DFT results

Formula & System & Functional & Remark & Result \\
\hline
amorphous Ga2O3 & O atom (bonded to 4 Ga at 1.91 to 2.11 Å), defect-free, quenched sample 7 & r2SCAN with semicore states & such values missed their lab check; a learned potential made the glass & nuclear quadrupole coupling constant C_Q of ¹⁷O 2.15 MHz \\
amorphous GaZnO_x (Ga/Zn = 1/2) & O atom (bonded to 1 Ga and 2 Zn; 2.96 Å from the defect) at interstitial H (charge -1; as H on metal; nearest metals Zn at 1.6 Å, Zn at 1.7 Å, Zn at 2.3 Å, Zn at 2.5 Å and Ga at 2.9 Å) & LAK on r2SCAN geometries & such values missed their lab check; a learned potential made the glass; usually not the lowest form at this charge & nuclear quadrupole coupling constant C_Q of ¹⁷O 3.27 MHz \\
amorphous GaZnO_x (Ga/Zn = 1/1) & O atom (bonded to 3 Ga; 2.66 Å from the defect) at an O vacancy (charge 0; the missing O was bonded to 2 Ga and 1 Zn; nearest metals Ga at 1.7 Å, Zn at 1.9 Å, Ga at 2.9 Å, Ga at 3.0 Å and Ga at 3.6 Å) & LAK on r2SCAN geometries & such values missed their lab check; a learned potential made the glass; includes a lasting rearrangement of the glass & nuclear quadrupole coupling constant C_Q of ¹⁷O 4.47 MHz \\
amorphous InGaO_x (In/Ga = 2/1) & O atom (neighbours Ga at 1.92 Å (which has 3 O), In at 2.19 Å (6 O), In at 2.21 Å (5 O), In at 2.42 Å (6 O); 2.7 Å from the defect) at an O vacancy (charge 0; the missing O was bonded to 2 In and 2 Ga; nearest metals Ga at 1.6 Å, Ga at 1.7 Å, In at 2.6 Å, In at 2.8 Å and Ga at 3.4 Å) & LAK on r2SCAN geometries & such values missed their lab check; a learned potential made the glass; includes a lasting rearrangement of the glass & nuclear quadrupole coupling constant C_Q of ¹⁷O -3.09 MHz; electric field gradient asymmetry parameter 0.57 \\
amorphous InGaO_x (In/Ga = 1/2) & O atom (bonded to 2 In and 1 Ga; 2.11 Å from the defect) at an O vacancy (charge +2; the missing O was bonded to 1 In and 2 Ga; nearest metals In at 2.1 Å, Ga at 2.2 Å, Ga at 2.4 Å, Ga at 3.0 Å and Ga at 3.7 Å) & DFT (r2SCAN) & such values missed their lab check; a learned potential made the glass; includes a lasting rearrangement of the glass & nuclear quadrupole coupling constant C_Q of ¹⁷O 5.54 MHz; electric field gradient asymmetry parameter 0.47 \\
amorphous GaZnO_x (Ga/Zn = 1/5) & O atom (bonded to 1 Ga and 3 Zn; 3.19 Å from the defect) at interstitial H (charge -1; as a hydroxyl; nearest metals Zn at 2.4 Å, Zn at 2.4 Å, Zn at 2.5 Å, Ga at 2.6 Å and Zn at 2.8 Å) & LAK on r2SCAN geometries & such values missed their lab check; a learned potential made the glass; metals trap two of the electrons, and in HSE06 such forms are almost never as stable as charge +1; the sign means little, as η is near 1 & nuclear quadrupole coupling constant C_Q of ¹⁷O 2.78 MHz \\
amorphous In-Ga-Zn-O (In:Ga:Zn = 2:3:1) & O atom (bonded to 1 Ga and 3 Zn; 3.09 Å from the defect) at an O vacancy (charge 0; the missing O was bonded to 1 In and 2 Ga; nearest metals In at 1.3 Å, Ga at 1.8 Å, Ga at 2.4 Å, In at 3.3 Å and Zn at 3.5 Å) & HSE06 on r2SCAN geometries & such values missed their lab check; a learned potential made the glass & nuclear quadrupole coupling constant C_Q of ¹⁷O 3.36 MHz \\
amorphous InZnO_x (In/Zn = 1/5) & O atom (bonded to 2 In and 2 Zn at 2.00 to 2.19 Å), defect-free, quenched sample 6 & LAK on r2SCAN geometries & such values missed their lab check; a learned potential made the glass & nuclear quadrupole coupling constant C_Q of ¹⁷O -2.35 MHz \\